Cr3Fe5MgNi3O16 (#8) by r²SCAN → volume 10 Å³ per atom
Ba2HfNbTe6 (#8) by r²SCAN → formation energy -1.2 eV per atom
Ag2CaHfO4 (#60) by r²SCAN → volume 15 Å³ per atom
CMn2Mo3 (#146) by GGA-PBEsol → density 9.10 g/cm³, energy above competing phases 152 meV/atom, states at Fermi level 0.83 per eV per atom
Ru3B4 (P63/mmc) by r²SCAN → volume 10 Å³ per atom
OsTbTe4Tm4 (#12) by r2SCAN+rVV10 → density 9.18 g/cm³, energy above competing phases 20 meV/atom, states at Fermi level 0.61 per eV per atom
Cu3O12V4 (110) (#204) by r²SCAN → surface energy 0.7 J/m²
K4LiN3Sn2 (#157) by r²SCAN → formation energy 0.0 eV per atom
Ge2Sc2Te5 (#8) by r2SCAN+rVV10 → net magnetic moment 0.0 μB per atom
BeCrMnO4 (#14) by r2SCAN+U → density 4.59 g/cm³, energy above competing phases 9 meV/atom
Ba4F25In4NORaSr (#6) by r²SCAN → formation energy -3.3 eV per atom
Cu3O5Zn2 (#1) by r²SCAN → net magnetic moment 0.0 μB per atom
Cu2Ni3S4 (P321) by r2SCAN+rVV10 → volume 14 Å³ per atom
Co2PdSe12Ta4 (40-3) (#12), no spin by r2SCAN+rVV10 → surface energy 0.3 J/m²
AlBiRuTe5 (#62) by r2SCAN+rVV10 → formation energy -0.3 eV per atom
PbB4O7 (Pmn21) by r2SCANh → theoretical band gap 5.6 eV
AgIr2O6Sc (#12) by r²SCAN (remark: the magnetic order is undecided) → largest atomic moment 0.46 μB, magnetisation 0.16 T, size of the spin polarisation at Fermi level 100 %, lead of parallel spins over the best other order 3 meV per magnetic atom
N2O7W (#113) by r2SCAN+rVV10 → formation energy -1.0 eV per atom
Bi2ClO4Pr (001) (#123) by r2SCAN+rVV10 → surface energy 0.5 J/m²
C4MnTi3 (#221) by r²SCAN → formation energy -0.6 eV per atom
zinc tin antimonide (ZnSnSb2) (#122) by r2SCAN+rVV10 → density 5.72 g/cm³, energy above competing phases -41 meV/atom, cohesive energy 2.77 eV/atom [measured: density = 5.752 g/cm³ (chalcopyrite, X-ray)]
barium digermanide (BaGe2) (#212) by HSE → formation energy -0.5 eV per atom
HMnTi (#146) by r²SCAN → shear modulus 67 GPa, Young's modulus 158 GPa
BBeCo3Fe (#5) by r²SCAN → density 7.65 g/cm³, energy above competing phases 71 meV/atom, cohesive energy 4.99 eV/atom, states at Fermi level 0.47 per eV per atom
Cu8GeSi3O16 (P-4m2) by r2SCAN+U → net magnetic moment 0.0 μB per atom
NbNi3O6 (#13) by r2SCAN+U (remark: the magnetic order is undecided) → net magnetic moment 0.1 μB per atom
NO13P3Ti2 (#9) by r2SCAN+U → density 2.88 g/cm³, energy above competing phases 18 meV/atom
AlBaNaO6W (#7) by a learned potential, on a structure that the potential relaxed and DFT didn't → volume by a learned potential, on a structure that it relaxed and DFT didn't 13.98 Å³ per atom, formation energy by a learned potential, on a structure that it relaxed and DFT didn't -2.722 eV per atom, energy above rivals by a learned potential, on a structure that it relaxed and DFT didn't 167 meV per atom
Sc4C3 (I-43d), (100) surface by r2SCAN+rVV10 → surface energy 2.1 J/m²
FeMn2Pt (#123) by r²SCAN → density 11.00 g/cm³, energy above competing phases 88 meV/atom, cohesive energy 4.54 eV/atom, states at Fermi level 0.44 per eV per atom
GeSiSn2 (#129) by r²SCAN → density 6.14 g/cm³, energy above competing phases 334 meV/atom, cohesive energy 3.43 eV/atom, states at Fermi level 0.47 per eV per atom
B2O2S (P1) by r2SCAN+rVV10 → formation energy -1.8 eV per atom